DFT results

additional O atom in a-Ru$_{50}$Zr$_{50}$, averaged over structural models, excluding tunneling by RPBE + harmonic transition-state theory on rescaled r2SCAN geometries and vibrations (remark: not checked against measurements; a most stable site has a host atom moved to another place, and a lower one may have been missed; for H in metallic glasses such barriers are mostly above the measured ones; a learned potential made the glass; may be off by several orders of magnitude) → log10 of the diffusivity in m²/s (25 °C) -39.1, log10 of the diffusivity in m²/s (100 °C) -32.6, log10 of the diffusivity in m²/s (400 °C) -21.1
IrSi (iridium monosilicide) in Pnma, no. 62, interstitial He diffusion, via kick-out of Si by He, along the fastest diffusion direction, [010] by PBEsol + harmonic transition-state theory on rescaled r2SCAN geometries and vibrations (remark: not checked against measurements; the barrier within one plane is at rougher settings; one hop wasn't confirmed by a DFT saddle, so a barrier may be higher; most of the impurity would be trapped at vacancies, so a measured diffusivity would be lower) → log10 of the diffusivity in m²/s (100 °C) -20.1, log10 of the diffusivity in m²/s (400 °C) -13.7, log10 of the diffusivity in m²/s (800 °C) -10.8, activation energy of diffusion (Arrhenius slope at 400 °C) 1.06 eV, log10 of the diffusion prefactor D0 in m²/s (400 °C) -5.8
additional Ar atom in a-Ti$_{35}$Si$_{22}$N$_{43}$, averaged over structural models, excluding tunneling by RPBE + harmonic transition-state theory on rescaled r2SCAN geometries and vibrations (remark: not checked against measurements; a most stable site has a host atom moved to another place, and a lower one may have been missed; mostly host atoms move at a saddle, so the prefactor is poor; leaves out a cell with no converged saddle; for H in metallic glasses such barriers are mostly above the measured ones; a learned potential made the glass; may be off by several orders of magnitude) → log10 of the diffusivity in m²/s (25 °C) -77.6, log10 of the diffusivity in m²/s (100 °C) -63.5, log10 of the diffusivity in m²/s (400 °C) -38.4
TaN (tantalum nitride) in P$\bar{6}$2m, no. 189, interstitial C diffusion, C on the N site with that N atom displaced, slowest direction, in the (001) plane by r2SCAN + harmonic transition-state theory (remark: not checked against measurements; the lowest interstitial has a host atom off its site, which may take a high barrier to reach; in the undisturbed crystal it would dissolve less, bind to vacancies much more strongly and perhaps move faster; one saddle of the network is mostly a move of host atoms, with an assumed prefactor; a lower path may have been missed; most of the impurity would be trapped at vacancies, so a measured diffusivity would be lower; reaching this path from the most stable site may cost more) → log10 of the diffusivity in m²/s (100 °C) -73.8, log10 of the diffusivity in m²/s (400 °C) -43.7, log10 of the diffusivity in m²/s (800 °C) -29.8, activation energy of diffusion (Arrhenius slope at 400 °C) 5.00 eV, log10 of the diffusion prefactor D0 in m²/s (400 °C) -6.3
OsAl in Pm-3m, He migration by the interstitial mechanism by RPBE + harmonic transition-state theory on rescaled r2SCAN geometries and vibrations (remark: not checked against measurements; most of the impurity would be trapped at vacancies, so a measured diffusivity would be lower) → log10 of the diffusivity in m²/s (100 °C) -15.2, log10 of the diffusivity in m²/s (400 °C) -11.3, log10 of the diffusivity in m²/s (800 °C) -9.4, activation energy of diffusion (Arrhenius slope at 400 °C) 0.66 eV, log10 of the diffusion prefactor D0 in m²/s (400 °C) -6.3
TiSi$_{2}$ (titanium disilicide) in Fddd, no. 70, interstitial I diffusion, fastest-direction component, along [001] indexed with a as the short axis and c as the long axis, host Si pushed off its site and replaced by I in the equilibrium geometry by r2SCAN + harmonic transition-state theory (remark: not checked against measurements; the small cell strains the interstitial, raising its energy; the small cell strains the saddle, raising its energy; one saddle of the network is mostly a move of host atoms, with an assumed prefactor; one hop wasn't confirmed by a DFT saddle, so a barrier may be higher; most of the impurity would be trapped at vacancies, so a measured diffusivity would be lower) → log10 of the diffusivity in m²/s (100 °C) -46.6, log10 of the diffusivity in m²/s (400 °C) -28.6, log10 of the diffusivity in m²/s (800 °C) -20.3, activation energy of diffusion (Arrhenius slope at 400 °C) 2.98 eV, log10 of the diffusion prefactor D0 in m²/s (400 °C) -6.3
Re (rhenium) in P6$_{3}$/mmc, no. 194, interstitial O diffusion, slowest axis, ∥ (001) plane by PBEsol + harmonic transition-state theory on rescaled r2SCAN geometries and vibrations (remark: the same calculation in r2SCAN missed its lab check on diffusivities; reaching this path from the most stable site may cost more) → log10 of the diffusivity in m²/s (100 °C) -26.2, log10 of the diffusivity in m²/s (400 °C) -17.3, log10 of the diffusivity in m²/s (800 °C) -13.1, activation energy of diffusion (Arrhenius slope at 400 °C) 1.49 eV, log10 of the diffusion prefactor D0 in m²/s (400 °C) -6.1
NiSi (nickel monosilicide) in Pnma, no. 62, interstitial P diffusion, in its stable configuration P displaces Si and occupies its site, along [010], where diffusion is fastest by PBEsol + harmonic transition-state theory on rescaled r2SCAN geometries and vibrations (remark: not checked against measurements; the lowest interstitial has a host atom off its site, which may take a high barrier to reach; in the undisturbed crystal it would dissolve less, bind to vacancies much more strongly and perhaps move faster; one saddle of the network is mostly a move of host atoms, with an assumed prefactor; most of the impurity would be trapped at vacancies, so a measured diffusivity would be lower; reaching this path from the most stable site may cost more) → log10 of the diffusivity in m²/s (100 °C) -26.3, log10 of the diffusivity in m²/s (400 °C) -17.9, log10 of the diffusivity in m²/s (800 °C) -14.0, activation energy of diffusion (Arrhenius slope at 400 °C) 1.40 eV, log10 of the diffusion prefactor D0 in m²/s (400 °C) -7.4
NbC in Fm-3m, O migration by the interstitial mechanism, at rest O takes a site of C and pushes that atom out by RPBE + harmonic transition-state theory on rescaled r2SCAN geometries and vibrations (remark: not checked against measurements; most of the impurity would be trapped at vacancies, so a measured diffusivity would be lower; reaching this path from the most stable site may cost more) → log10 of the diffusivity in m²/s (100 °C) -26.8, log10 of the diffusivity in m²/s (400 °C) -18.4, log10 of the diffusivity in m²/s (800 °C) -14.6, activation energy of diffusion (Arrhenius slope at 400 °C) 1.39 eV, log10 of the diffusion prefactor D0 in m²/s (400 °C) -8.0
HfB$_{2}$ (hafnium diboride) in P6/mmm, no. 191, interstitial N diffusion, along [001], the slowest diffusion direction by PBEsol + harmonic transition-state theory on rescaled r2SCAN geometries and vibrations (remark: not checked against measurements; a lower path may have been missed) → log10 of the diffusivity in m²/s (100 °C) -24.3, log10 of the diffusivity in m²/s (400 °C) -16.3, log10 of the diffusivity in m²/s (800 °C) -12.8, activation energy of diffusion (Arrhenius slope at 400 °C) 1.31 eV, log10 of the diffusion prefactor D0 in m²/s (400 °C) -6.5
Ti$_{2}$CN in I4$_{1}$/amd, no. 141, interstitial Cl diffusion, Cl on the C site with that C atom displaced, slowest direction, in the (001) plane by r2SCAN + harmonic transition-state theory (remark: not checked against measurements; the lowest interstitial has a host atom off its site, which may take a high barrier to reach; in the undisturbed crystal it would dissolve less, bind to vacancies much more strongly and perhaps move faster; the small cell strains the interstitial, raising its energy; the small cell strains the saddle, raising its energy; a lower path may have been missed; most of the impurity would be trapped at vacancies, so a measured diffusivity would be lower; reaching this path from the most stable site may cost more) → log10 of the diffusivity in m²/s (100 °C) -65.3, log10 of the diffusivity in m²/s (400 °C) -39.6, log10 of the diffusivity in m²/s (800 °C) -27.7, activation energy of diffusion (Arrhenius slope at 400 °C) 4.26 eV, log10 of the diffusion prefactor D0 in m²/s (400 °C) -7.7
Mo$_{3}$Si (trimolybdenum silicide) in Pm$\bar{3}$n, no. 223, interstitial N diffusion by r2SCAN+rVV10 + harmonic transition-state theory on rescaled r2SCAN geometries and vibrations (remark: not checked against measurements) → log10 of the diffusivity in m²/s (100 °C) -16.9, log10 of the diffusivity in m²/s (400 °C) -12.4, log10 of the diffusivity in m²/s (800 °C) -10.3, activation energy of diffusion (Arrhenius slope at 400 °C) 0.75 eV, log10 of the diffusion prefactor D0 in m²/s (400 °C) -6.8
Ni$_{3}$Al (trinickel aluminide) in Pm$\bar{3}$m, no. 221, interstitial Cl diffusion by RPBE + harmonic transition-state theory on rescaled r2SCAN geometries and vibrations (remark: not checked against measurements; run without spin, though r2SCAN would give the crystal moments; the small cell strains the interstitial, raising its energy; the small cell strains the saddle, raising its energy; most of the impurity would be trapped at vacancies, so a measured diffusivity would be lower) → log10 of the diffusivity in m²/s (100 °C) -19.5, log10 of the diffusivity in m²/s (400 °C) -13.7, log10 of the diffusivity in m²/s (800 °C) -10.9, log10 of the diffusion prefactor D0 in m²/s (400 °C) -6.4
W$_{2}$C (ditungsten carbide) in P$\bar{3}$1m, no. 162, interstitial Cl diffusion, along the fastest diffusion direction, in the (001) plane by r2SCAN + harmonic transition-state theory (remark: not checked against measurements; the barrier for three-dimensional diffusion is at rougher settings; most of the impurity would be trapped at vacancies, so a measured diffusivity would be lower; reaching this path from the most stable site may cost more) → log10 of the diffusivity in m²/s (100 °C) -23.3, log10 of the diffusivity in m²/s (400 °C) -15.8, log10 of the diffusivity in m²/s (800 °C) -12.3, activation energy of diffusion (Arrhenius slope at 400 °C) 1.25 eV, log10 of the diffusion prefactor D0 in m²/s (400 °C) -6.4
Ni$_{2}$Si (dinickel silicide) in Pnma, no. 62, interstitial Ar diffusion, in its stable configuration Ar displaces Si and occupies its site, along [010], where diffusion is fastest by RPBE + harmonic transition-state theory on rescaled r2SCAN geometries and vibrations (remark: not checked against measurements; the whole cell distorts with the interstitial, so it may depend much on the cell's size; the small cell strains the interstitial, raising its energy; the small cell strains the saddle, raising its energy; one hop wasn't confirmed by a DFT saddle, so a barrier may be higher; a lower path may have been missed; most of the impurity would be trapped at vacancies, so a measured diffusivity would be lower; reaching this path from the most stable site may cost more) → log10 of the diffusivity in m²/s (100 °C) -17.3, log10 of the diffusivity in m²/s (400 °C) -12.8, log10 of the diffusivity in m²/s (800 °C) -10.7, activation energy of diffusion (Arrhenius slope at 400 °C) 0.74 eV, log10 of the diffusion prefactor D0 in m²/s (400 °C) -7.2